At the HSE06 at r2SCAN's lattice level, Si on Ga's site in zinc-blende GaAs [F-43m] (charge +1, Td symmetry) shows an average Si–As bond length (4 bonds of the defect Si, 64-site supercell, single k-point) of 2.391 Å.